Simulation summary

intermetallic BaMg₂AuZn (space group I4mm) by HSEsol+SOC → volume 25.1 Å³/atom
V6GaIr (space group Pm-3), 1 + 1 superlattice by AM05 (remark: doubtful: it includes the strain energy of another functional's geometry) → formation energy per atom -0.38 eV atom⁻¹
InAl₂GaAs₂Sb₂ (space group P1) by GGA-PBEsol → volume 27.0 Å³/atom
iron cobalt ruthenium germanide (FeCoRuGe) (space group P3m1), (3,3) superlattice by HISS → calculated band gap 0.00 eV